Relaxed structures from a DFT study of acetylacetone (enol) adsorbed on AlN(0001), with three F for every four top Al atoms

They can include metastable forms and reference structures, such as a clean host or a free molecule. Learned potentials proposed many of the starting structures, and made any amorphous part.

A slab (Al48C5F9H17N48O2), relaxed in r2SCAN+rVV10 with the first 57 atoms held:
129
Lattice="10.7517 0 0 -5.3759 9.3113 0 0 0 32" pbc="T T F"
H 1.787 0.009 5
H -0.885 1.552 5
H 1.787 3.095 5
H 7.163 3.113 5
H 4.49 4.655 5
H 1.787 6.216 5
H 7.163 6.198 5
H -0.885 7.759 5
H 1.787 9.302 5
N 7.169 0.002 6.022
N 4.48 1.552 6.022
N 9.854 1.552 6.023
N 1.793 3.105 6.023
N 7.169 3.102 6.022
N -0.896 4.656 6.022
N 4.478 4.656 6.023
N -3.583 6.209 6.022
N 1.793 6.206 6.023
N -0.898 7.759 6.023
N 4.48 7.759 6.022
N -3.583 9.309 6.023
Al 3.621 0.064 6.586
Al 0.896 1.552 6.617
Al 6.199 1.552 6.586
Al 3.621 3.04 6.586
Al -1.755 3.167 6.586
Al 0.823 4.655 6.586
Al 6.272 4.656 6.617
Al -1.755 6.144 6.586
Al 3.621 6.271 6.586
Al 0.896 7.759 6.617
Al 6.199 7.759 6.586
Al 3.621 9.248 6.586
N 3.584 0 8.481
N 8.96 0 8.481
N 0.896 1.552 8.481
N 6.272 1.552 8.481
N -1.792 3.104 8.481
N 3.584 3.104 8.481
N 0.896 4.656 8.481
N 6.272 4.656 8.481
N -1.792 6.207 8.481
N 3.584 6.207 8.481
N -4.48 7.759 8.481
N 0.896 7.759 8.481
Al 1.792 0 9.069
Al 7.168 0 9.069
Al -0.896 1.552 9.069
Al 4.48 1.552 9.069
Al 1.792 3.104 9.069
Al 7.168 3.104 9.069
Al -0.896 4.656 9.069
Al 4.48 4.656 9.069
Al -3.584 6.207 9.069
Al 1.792 6.207 9.069
Al -0.896 7.759 9.069
Al 4.48 7.759 9.069
N 1.79 0.011 10.949
N -0.889 1.553 10.948
N -0.892 4.655 10.948
N 1.793 6.21 10.942
N -0.898 7.761 10.941
N 4.478 7.757 10.945
N 1.792 9.309 10.948
N 4.486 1.551 10.953
N 1.791 3.101 10.956
N 7.167 3.102 10.951
N 4.477 4.655 10.95
N 7.165 6.203 10.975
Al -1.769 6.207 11.548
Al -4.492 7.784 11.543
Al 0.892 7.756 11.549
Al 3.585 0.005 11.577
Al 8.965 0.002 11.563
Al 6.274 1.547 11.58
Al 0.894 1.556 11.592
Al -1.788 3.102 11.575
Al 3.586 3.097 11.576
Al 6.256 4.632 11.556
Al 0.9 4.66 11.566
Al 3.581 6.209 11.572
N -1.786 3.109 13.443
N 0.904 4.681 13.445
N -1.795 6.207 13.449
N 0.879 7.749 13.412
N -4.482 7.768 13.435
N -1.788 9.31 13.446
N 3.596 9.305 13.432
N 6.294 1.54 13.468
N 0.899 1.558 13.478
N 3.592 3.097 13.453
N 6.26 4.651 13.453
N 3.57 6.213 13.455
Al 7.159 6.211 13.759
Al 1.798 3.11 14.032
Al 1.787 6.242 14.021
Al 1.808 9.287 13.999
Al 1.807 0.007 14.098
Al 4.489 1.543 14.09
Al 9.848 1.552 14.088
Al 7.187 3.097 14.092
Al -0.893 4.644 14.081
Al 4.463 4.653 14.093
Al -0.899 7.773 14.08
Al 4.479 7.761 14.085
F 4.548 1.513 15.749
F 9.723 1.498 15.744
F 7.167 3.194 15.746
F 1.779 3.384 15.718
F -0.827 4.701 15.74
F 4.536 7.648 15.741
F -0.779 7.68 15.734
O 1.92 8.712 15.666
F -3.562 9.21 15.746
F 4.428 4.695 15.754
H 1.713 4.829 15.926
O 1.782 5.86 15.914
C 1.91 8.74 16.931
C 2.015 6.247 17.205
H 6.239 1.214 17.251
H 7.978 1.367 17.308
C 7.147 0.723 17.617
C 2.043 7.53 17.652
H 3.05 4.504 17.767
H 1.314 4.437 18.055
C 2.191 5.09 18.108
H 7.12 0.618 18.698
H 2.165 7.626 18.721
H 2.345 5.416 19.131

A slab (Al48C5F9H17N48O2), relaxed in r2SCAN+rVV10 with the first 57 atoms held:
129
Lattice="10.7517 0 0 -5.3759 9.3113 0 0 0 32" pbc="T T F"
H 1.787 0.009 5
H -0.885 1.552 5
H 1.787 3.095 5
H 7.163 3.113 5
H 4.49 4.655 5
H 1.787 6.216 5
H 7.163 6.198 5
H -0.885 7.759 5
H 1.787 9.302 5
N 7.169 0.002 6.022
N 4.48 1.552 6.022
N 9.854 1.552 6.023
N 1.793 3.105 6.023
N 7.169 3.102 6.022
N -0.896 4.656 6.022
N 4.478 4.656 6.023
N -3.583 6.209 6.022
N 1.793 6.206 6.023
N -0.898 7.759 6.023
N 4.48 7.759 6.022
N -3.583 9.309 6.023
Al 3.621 0.064 6.586
Al 0.896 1.552 6.617
Al 6.199 1.552 6.586
Al 3.621 3.04 6.586
Al -1.755 3.167 6.586
Al 0.823 4.655 6.586
Al 6.272 4.656 6.617
Al -1.755 6.144 6.586
Al 3.621 6.271 6.586
Al 0.896 7.759 6.617
Al 6.199 7.759 6.586
Al 3.621 9.248 6.586
N 3.584 0 8.481
N 8.96 0 8.481
N 0.896 1.552 8.481
N 6.272 1.552 8.481
N -1.792 3.104 8.481
N 3.584 3.104 8.481
N 0.896 4.656 8.481
N 6.272 4.656 8.481
N -1.792 6.207 8.481
N 3.584 6.207 8.481
N -4.48 7.759 8.481
N 0.896 7.759 8.481
Al 1.792 0 9.069
Al 7.168 0 9.069
Al -0.896 1.552 9.069
Al 4.48 1.552 9.069
Al 1.792 3.104 9.069
Al 7.168 3.104 9.069
Al -0.896 4.656 9.069
Al 4.48 4.656 9.069
Al -3.584 6.207 9.069
Al 1.792 6.207 9.069
Al -0.896 7.759 9.069
Al 4.48 7.759 9.069
N 7.164 -0.001 10.949
N -0.893 1.546 10.941
N 4.48 1.557 10.949
N 1.789 3.107 10.949
N 7.164 3.109 10.944
N -0.895 4.655 10.948
N 7.166 6.2 10.946
N -0.887 7.758 10.945
N 4.473 7.754 10.948
N 1.791 0.002 10.973
N 4.486 4.657 10.955
N 1.792 6.21 10.956
Al 3.611 -0.001 11.544
Al 8.958 3.098 11.545
Al 6.256 7.736 11.542
Al 0.885 1.575 11.553
Al 6.273 1.557 11.562
Al 3.582 3.111 11.579
Al 0.895 4.661 11.578
Al 6.272 4.653 11.585
Al -1.791 6.209 11.562
Al 3.583 6.202 11.591
Al 0.902 7.759 11.585
Al 3.581 9.306 11.572
N 6.272 1.573 13.439
N 8.96 3.084 13.411
N -1.789 6.212 13.431
N 6.268 7.753 13.432
N -1.785 9.309 13.442
N 3.577 9.307 13.443
N 0.893 1.553 13.45
N 3.573 3.109 13.45
N 0.879 4.655 13.462
N 6.293 4.654 13.473
N 3.589 6.201 13.471
N 0.897 7.771 13.463
Al -3.584 9.305 13.754
Al 7.166 0.006 14.041
Al 7.189 3.112 14.014
Al -0.916 4.648 14.002
Al 9.845 1.539 14.075
Al 4.475 1.571 14.066
Al 1.794 3.117 14.1
Al 4.483 4.651 14.103
Al -3.571 6.214 14.083
Al 1.792 6.208 14.091
Al -0.89 7.747 14.087
Al 4.468 7.759 14.097
F 7.122 0.286 15.73
F 4.489 1.494 15.726
F -0.921 1.619 15.734
O -1.378 4.505 15.697
F 1.725 6.219 15.748
F -3.578 6.284 15.74
F -0.962 7.728 15.747
F 4.556 7.867 15.743
F 1.712 3.075 15.757
F 4.607 4.54 15.756
O 7.197 2.739 15.878
H 7.039 1.718 15.952
C -1.484 4.614 16.948
C 7.152 3.29 17.147
H 0.558 4.737 17.408
H -0.285 6.261 17.392
H 5.1 3.113 17.494
C 8.092 4.15 17.606
C -0.378 5.216 17.709
H 6.009 1.683 17.927
C 6.034 2.776 17.954
H 7.972 4.453 18.636
H -0.527 5.152 18.783
H 6.101 3.124 18.981

A slab (Al48C5F9H17N48O2), relaxed in r2SCAN+rVV10 with the first 57 atoms held:
129
Lattice="10.7517 0 0 -5.3759 9.3113 0 0 0 32" pbc="T T F"
H 1.787 0.009 5
H -0.885 1.552 5
H 1.787 3.095 5
H 7.163 3.113 5
H 4.49 4.655 5
H 1.787 6.216 5
H 7.163 6.198 5
H -0.885 7.759 5
H 1.787 9.302 5
N 7.169 0.002 6.022
N 4.48 1.552 6.022
N 9.854 1.552 6.023
N 1.793 3.105 6.023
N 7.169 3.102 6.022
N -0.896 4.656 6.022
N 4.478 4.656 6.023
N -3.583 6.209 6.022
N 1.793 6.206 6.023
N -0.898 7.759 6.023
N 4.48 7.759 6.022
N -3.583 9.309 6.023
Al 3.621 0.064 6.586
Al 0.896 1.552 6.617
Al 6.199 1.552 6.586
Al 3.621 3.04 6.586
Al -1.755 3.167 6.586
Al 0.823 4.655 6.586
Al 6.272 4.656 6.617
Al -1.755 6.144 6.586
Al 3.621 6.271 6.586
Al 0.896 7.759 6.617
Al 6.199 7.759 6.586
Al 3.621 9.248 6.586
N 3.584 0 8.481
N 8.96 0 8.481
N 0.896 1.552 8.481
N 6.272 1.552 8.481
N -1.792 3.104 8.481
N 3.584 3.104 8.481
N 0.896 4.656 8.481
N 6.272 4.656 8.481
N -1.792 6.207 8.481
N 3.584 6.207 8.481
N -4.48 7.759 8.481
N 0.896 7.759 8.481
Al 1.792 0 9.069
Al 7.168 0 9.069
Al -0.896 1.552 9.069
Al 4.48 1.552 9.069
Al 1.792 3.104 9.069
Al 7.168 3.104 9.069
Al -0.896 4.656 9.069
Al 4.48 4.656 9.069
Al -3.584 6.207 9.069
Al 1.792 6.207 9.069
Al -0.896 7.759 9.069
Al 4.48 7.759 9.069
N -0.897 1.552 10.949
N 4.48 1.555 10.943
N 1.788 3.108 10.948
N 7.167 3.106 10.946
N -3.582 6.204 10.945
N -0.886 7.756 10.947
N 4.476 7.754 10.948
N 1.789 9.307 10.95
N 1.789 0.004 10.973
N -0.896 4.653 10.951
N 4.486 4.655 10.95
N 1.79 6.209 10.956
Al 6.259 7.738 11.543
Al -1.765 9.31 11.541
Al 0.883 1.578 11.554
Al 6.271 1.552 11.558
Al 3.582 3.105 11.567
Al 8.957 3.106 11.571
Al 0.891 4.66 11.588
Al 6.277 4.655 11.563
Al -1.786 6.205 11.575
Al 3.58 6.203 11.577
Al 0.9 7.756 11.591
Al 3.582 9.307 11.569
N 3.589 0.002 13.431
N 6.265 1.558 13.432
N 3.582 3.106 13.438
N 6.287 4.658 13.442
N -1.787 6.211 13.442
N -4.479 7.757 13.439
N 3.583 9.3 13.44
N 0.891 1.56 13.452
N 8.941 3.092 13.452
N 0.886 4.653 13.466
N 3.595 6.194 13.459
N 0.898 7.766 13.474
Al 1.795 0.003 13.754
Al 7.17 0.002 14.04
Al 7.154 3.108 14.007
Al 4.487 4.642 14.025
Al 9.842 1.542 14.076
Al 4.473 1.56 14.073
Al 1.798 3.12 14.1
Al -0.907 4.654 14.088
Al -3.562 6.209 14.072
Al 1.791 6.202 14.092
Al -0.897 7.749 14.099
Al 4.471 7.755 14.082
F 7.211 0.308 15.727
F 4.477 1.516 15.733
F 9.853 1.522 15.736
F -1.078 4.581 15.741
F 1.848 6.229 15.749
F 7.082 6.19 15.729
F -1.005 7.824 15.745
F 4.538 7.757 15.742
F 1.852 3.055 15.756
O 4.718 4.422 15.753
H 7.129 1.717 15.94
O 7.01 2.749 15.863
C 4.948 4.623 16.976
C 7.082 3.298 17.131
H -1.607 3.159 17.44
H 3.916 6.385 17.39
H 2.954 4.943 17.546
C 6.141 4.151 17.601
C 3.942 5.354 17.765
H 8.27 1.711 17.88
C 8.224 2.804 17.915
H 6.294 4.479 18.618
H 4.157 5.344 18.83
H 8.17 3.145 18.945

A slab (Al48F9H9N48), relaxed in r2SCAN+rVV10 with the first 57 atoms held:
114
Lattice="10.7517 0 0 -5.3759 9.3113 0 0 0 28" pbc="T T F"
H 1.787 0.009 5
H -0.885 1.552 5
H 1.787 3.095 5
H 7.163 3.113 5
H 4.49 4.655 5
H 1.787 6.216 5
H 7.163 6.198 5
H -0.885 7.759 5
H 1.787 9.302 5
N 7.169 0.002 6.022
N 4.48 1.552 6.022
N 9.854 1.552 6.023
N 1.793 3.105 6.023
N 7.169 3.102 6.022
N -0.896 4.656 6.022
N 4.478 4.656 6.023
N -3.583 6.209 6.022
N 1.793 6.206 6.023
N -0.898 7.759 6.023
N 4.48 7.759 6.022
N -3.583 9.309 6.023
Al 3.621 0.064 6.586
Al 0.896 1.552 6.617
Al 6.199 1.552 6.586
Al 3.621 3.04 6.586
Al -1.755 3.167 6.586
Al 0.823 4.655 6.586
Al 6.272 4.656 6.617
Al -1.755 6.144 6.586
Al 3.621 6.271 6.586
Al 0.896 7.759 6.617
Al 6.199 7.759 6.586
Al 3.621 9.248 6.586
N 3.584 0 8.481
N 8.96 0 8.481
N 0.896 1.552 8.481
N 6.272 1.552 8.481
N -1.792 3.104 8.481
N 3.584 3.104 8.481
N 0.896 4.656 8.481
N 6.272 4.656 8.481
N -1.792 6.207 8.481
N 3.584 6.207 8.481
N -4.48 7.759 8.481
N 0.896 7.759 8.481
Al 1.792 0 9.069
Al 7.168 0 9.069
Al -0.896 1.552 9.069
Al 4.48 1.552 9.069
Al 1.792 3.104 9.069
Al 7.168 3.104 9.069
Al -0.896 4.656 9.069
Al 4.48 4.656 9.069
Al -3.584 6.207 9.069
Al 1.792 6.207 9.069
Al -0.896 7.759 9.069
Al 4.48 7.759 9.069
N -0.926 4.661 10.94
N 4.488 4.651 10.924
N 1.772 6.21 10.912
N 4.486 7.764 10.917
N 1.786 0.019 10.973
N 4.498 1.547 10.977
N -0.868 1.569 10.954
N 1.811 3.106 10.957
N 7.16 3.079 10.962
N 7.154 6.211 10.976
N -0.901 7.759 10.962
N 1.799 9.293 10.963
Al 8.99 0.004 11.542
Al 0.874 4.661 11.503
Al 3.573 6.213 11.476
Al 3.583 0.004 11.601
Al 6.288 1.517 11.628
Al 0.914 1.58 11.624
Al 3.613 3.111 11.579
Al 8.955 3.099 11.581
Al 6.262 4.629 11.55
Al -1.798 6.212 11.578
Al 0.892 7.74 11.575
Al 6.246 7.786 11.572
N 0.828 4.675 13.342
N 3.533 6.212 13.291
N 9.054 0 13.389
N 6.254 4.624 13.429
N 3.58 0.003 13.479
N 8.947 3.1 13.454
N 3.658 3.154 13.475
N -1.847 6.214 13.5
N 0.894 7.687 13.463
N 6.215 7.783 13.475
N 6.333 1.444 13.564
N 0.957 1.65 13.556
Al 7.088 6.208 13.856
Al 1.864 3.275 13.993
Al 1.827 6.116 14.002
Al 1.932 9.146 14.02
Al 1.793 0.02 14.126
Al 4.495 1.544 14.123
Al -0.885 1.565 14.084
Al 7.176 3.076 14.11
Al -0.915 4.643 14.059
Al 4.471 4.796 14.062
Al 4.383 7.668 14.114
Al -0.898 7.766 14.106
F 2.455 4.759 15.231
F 5.02 6.117 15.282
F 2.823 7.909 15.264
F 9.641 1.373 15.719
F 7.062 3.346 15.742
F -0.615 4.624 15.692
F 4.321 1.718 15.763
F -0.708 7.775 15.752
F -3.703 9.125 15.766
